Q: What does GGA-PBEsol give for Nb6IrRh (Pm-3)?
A: The B_0 is 229 GPa.

Task: estimate the rVV10 result for trigonal ordered Ge₀.₆Sn₀.₄SSe (No. 156).
Answer: B_0 36 GPa

Task: estimate the GGA-PBEsol result for Cu2CdSiTe3Se (Cm).
Answer: B_0 59 GPa

Q: What does PET-OMat-S (machine-learned potential) give for rhombohedral ordered In₀.₄Ga₀.₄Al₀.₂N (No. 160)?
A: The B_0 is 145 GPa.